Computed values

| Formula | Symmetry | Functional | Result |
|---|---|---|---|
| Y2CuAg | P4/mmm, No. 123 | r2SCAN | interband imaginary permittivity ε″ at 3 eV 5.5; interband imaginary permittivity ε″ at 5 eV 7.2 |
| Sr3Cu4Sb4 | Immm, No. 71 | r2SCAN | interband imaginary permittivity ε″ at 0.5 eV 4.7; interband imaginary permittivity ε″ at 0.75 eV 4.0; interband imaginary permittivity ε″ at 1 eV 7.3; interband imaginary permittivity ε″ at 1.25 eV 8.1; interband imaginary permittivity ε″ at 1.5 eV 8.5; interband imaginary permittivity ε″ at 2 eV 15 |
| CaYMg2Au4 | R-3m, No. 166 | r2SCAN | interband imaginary permittivity ε″ at 3 eV 4.2; interband imaginary permittivity ε″ at 5 eV 4.8 |
| Mg3Zn8In | P3m1, No. 156 | r2SCAN | interband imaginary permittivity ε″ at 0.5 eV 138; interband imaginary permittivity ε″ at 0.75 eV 134; interband imaginary permittivity ε″ at 1 eV 99; interband imaginary permittivity ε″ at 1.25 eV 65; interband imaginary permittivity ε″ at 1.5 eV 52; interband imaginary permittivity ε″ at 2 eV 32 |
| Zr4Rh | Cc, No. 9 | r2SCAN | interband imaginary permittivity ε″ at 0.5 eV 99; interband imaginary permittivity ε″ at 0.75 eV 72; interband imaginary permittivity ε″ at 1 eV 53; interband imaginary permittivity ε″ at 1.25 eV 42; interband imaginary permittivity ε″ at 1.5 eV 36; interband imaginary permittivity ε″ at 2 eV 26 |
| V5Cr4Au | P4/mmm, No. 123 | r2SCAN | interband imaginary permittivity ε″ at 3 eV 28; interband imaginary permittivity ε″ at 5 eV 8.7 |
| Ca5AgIn4 | P4/mmm | r2SCAN | interband imaginary permittivity ε″ at 3 eV 7.9; interband imaginary permittivity ε″ at 5 eV 4.4 |
| Zr5Ir3 | P6_3/mcm, No. 193 | r2SCAN | interband imaginary permittivity ε″ at 0.5 eV 80; interband imaginary permittivity ε″ at 0.75 eV 45; interband imaginary permittivity ε″ at 1 eV 42; interband imaginary permittivity ε″ at 1.25 eV 39; interband imaginary permittivity ε″ at 1.5 eV 33; interband imaginary permittivity ε″ at 2 eV 26 |
| Y2Fe3Ru | P6_3/mmc, No. 194 | r2SCAN | interband imaginary permittivity ε″ at 3 eV 16; interband imaginary permittivity ε″ at 5 eV 5.7 |
| CaZn2GaGe | Imm2, No. 44 | r2SCAN | interband imaginary permittivity ε″ at 0.5 eV 27; interband imaginary permittivity ε″ at 0.75 eV 17; interband imaginary permittivity ε″ at 1 eV 11; interband imaginary permittivity ε″ at 1.25 eV 12; interband imaginary permittivity ε″ at 1.5 eV 20; interband imaginary permittivity ε″ at 2 eV 22 |
| TiNiCu | I4mm, No. 107 | r2SCAN | interband imaginary permittivity ε″ at 0.5 eV 2.8; interband imaginary permittivity ε″ at 0.75 eV 23; interband imaginary permittivity ε″ at 1 eV 18; interband imaginary permittivity ε″ at 1.25 eV 13; interband imaginary permittivity ε″ at 1.5 eV 21; interband imaginary permittivity ε″ at 2 eV 20 |
| Sc3Mg3Rh2 | P-62m | r2SCAN | interband imaginary permittivity ε″ at 0.5 eV 89; interband imaginary permittivity ε″ at 0.75 eV 52; interband imaginary permittivity ε″ at 1 eV 43; interband imaginary permittivity ε″ at 1.25 eV 28; interband imaginary permittivity ε″ at 1.5 eV 20; interband imaginary permittivity ε″ at 2 eV 15 |